Simulation summary

The (110) surface of V3W6Cr2 (C2/m) (12.7 Å film) was studied in HSE06 hybrid DFT (remark: doubtful: it includes the strain energy of another functional's geometry), where its surface energy per unit area equals 3.69 J m-2.
The (10-11) surface of Rh3In4 (R-3m) (11.5 Å film) was studied in PET-OMat-S (machine-learned potential), where its surface energy per unit area equals 1.12 J m-2.
a rhombohedral SrIrNiZn(112̄0) slab (R3m, No. 160) (8.4 Å slab) was studied in SevenNet-0 (machine-learned potential), where its surface energy per unit area equals 1.27 J m-2.
a cubic HgTl(110) slab (Pm3̄m, No. 221) (8.0 Å slab) was studied in HSE06 hybrid DFT (remark: doubtful: it includes the strain energy of another functional's geometry), where its surface energy per unit area equals 0.24 J m-2.
Within r2SCAN meta-GGA, the (100) surface of Fe2NiAs (I-4) (9.1 Å film) (remark: doubtful: it includes the strain energy of another functional's geometry) is found to have a surface energy per unit area of 1.22 J m-2.
Within GGA-PBEsol, an orthorhombic Cu₂SiO₃(110) slab (Cmc2₁, No. 36) (4.7 Å slab) is found to have a surface energy per unit area of 0.51 J m-2.
a trigonal Cs₃F₂Cl(112̄0) slab (P3̄m1, No. 164) (11.0 Å slab) was studied in HSE06 hybrid DFT, where its surface energy per unit area equals 0.19 J m-2.
a tetragonal CeOs₂Si₂(100) slab (I4/mmm, No. 139) (6.2 Å slab) was studied in GGA-PBEsol, where its surface energy per unit area equals 2.55 J m-2.
a hexagonal Cd₃S₂Te(101̄0) slab (P6₃mc, No. 186) (3.7 Å slab) was studied in DFT-LDA (remark: doubtful: it includes the strain energy of another functional's geometry), where its surface energy per unit area equals 0.33 J m-2.
Within r2SCAN+SOC, a monoclinic Pt₅Cu(100) slab (C2/m, No. 12) (11.6 Å slab) (remark: doubtful: it includes the strain energy of another functional's geometry) is found to have a surface energy per unit area of 1.94 J m-2.
a tetragonal CrPd₄(110) slab (I4/m, No. 87) (8.6 Å slab) was studied in MACE-MPA-0 (machine-learned potential) (remark: not the ground state), where its surface energy per unit area equals 1.72 J m-2.
Within r2SCAN+rVV10, a tetragonal MnNiN₂(110) slab (I4̄2d, No. 122) (9.0 Å slab) is found to have a surface energy per unit area of 1.76 J m-2.
an orthorhombic ordered PbS₀.₅Se₀.₅(010) slab (Fmmm, No. 69) (15.0 Å slab) was studied in GGA-PBEsol, where its surface energy per unit area equals 0.25 J m-2.
a tetragonal BaMg₂Bi₂(101) slab (I4/mmm, No. 139) (8.8 Å slab) was studied in HISS (remark: doubtful: it includes the strain energy of another functional's geometry), where its surface energy per unit area equals 0.47 J m-2.
Within PET-OMat-S (machine-learned potential), the (001) surface of FeCo3Ge (Cmcm) (7.9 Å film) is found to have a surface energy per unit area of 1.75 J m-2.
Within GGA-PBEsol, a monoclinic FrPbSb(110) slab (C2/m, No. 12) (8.6 Å slab) is found to have a surface energy per unit area of 0.30 J m-2.
an orthorhombic Ca₂Ag(110) slab (Pnma, No. 62) (5.3 Å slab) was studied in r2SCAN+SOC (remark: doubtful: it includes the strain energy of another functional's geometry), where its surface energy per unit area equals 0.58 J m-2.
a trigonal CsYMnBr₆(112̄0) slab (P312, No. 149) (10.5 Å slab) was studied in r2SCAN meta-GGA, where its surface energy per unit area equals 0.19 J m-2.
Within GGA-PBEsol, a cubic MgScPtAu(110) slab (F4̄3m, No. 216) (6.9 Å slab) is found to have a surface energy per unit area of 1.24 J m-2.
a monoclinic Lu₂Zr₂O₇(110) slab (C2/m, No. 12) (10.9 Å slab) was studied in DFT-LDA (remark: doubtful: it includes the strain energy of another functional's geometry), where its surface energy per unit area equals 1.42 J m-2.
Within GGA-PBEsol, an orthorhombic SrRh₂Ga₂(010) slab (Fddd, No. 70) (5.2 Å slab) is found to have a surface energy per unit area of 1.36 J m-2.
Within PET-OMat-S (machine-learned potential), an orthorhombic Nb₂B₃(001) slab (Cmcm, No. 63) (7.8 Å slab) is found to have a surface energy per unit area of 3.08 J m-2.
Within HSE06 hybrid DFT, an orthorhombic LaIrIn₄(001) slab (Pmma, No. 51) (7.4 Å slab) (remark: doubtful: it includes the strain energy of another functional's geometry) is found to have a surface energy per unit area of 0.98 J m-2.
a rhombohedral Ca₂NH(112̄0) slab (R3̄m, No. 166) (14.1 Å slab) was studied in PET-OMat-S (machine-learned potential), where its surface energy per unit area equals 1.06 J m-2.
an orthorhombic TiMoSi(001) slab (Pnma, No. 62) (16.1 Å slab) was studied in GGA-PBEsol, where its surface energy per unit area equals 2.63 J m-2.
an orthorhombic Co₃NiSiGe(100) slab (Pmn2₁, No. 31) (7.4 Å slab) was studied in HSE06 hybrid DFT (remark: doubtful: it includes the strain energy of another functional's geometry), where its surface energy per unit area equals 1.41 J m-2.
Within EAM (force field), a monoclinic PtPd₂Ag₆(100) slab (C2/m, No. 12) (8.4 Å slab) is found to have a surface energy per unit area of 1.31 J m-2.
a trigonal ordered Hf₀.₅Ti₀.₅N(101̄0) slab (P3̄m1, No. 164) (3.6 Å slab) was studied in r2SCAN meta-GGA, where its surface energy per unit area equals 2.81 J m-2.
a β-ZrSi(100) slab (Cmcm, No. 63) (5.6 Å slab) was studied in r2SCAN+D3(BJ)-ATM, where its surface energy per unit area equals 2.60 J m-2.
Within r2SCAN meta-GGA, a rhombohedral RhPt₃(101̄0) slab (R3̄m, No. 166) (7.9 Å slab) is found to have a surface energy per unit area of 2.04 J m-2.
a tetragonal Rb₄HfTe₄(110) slab (I4̄2m, No. 121) (10.5 Å slab) was studied in r2SCAN meta-GGA, where its surface energy per unit area equals 0.21 J m-2.
Within PET-OMAD-S (machine-learned potential), a monoclinic Nb₂WMo₆(100) slab (C2/m, No. 12) (12.1 Å slab) is found to have a surface energy per unit area of 3.21 J m-2.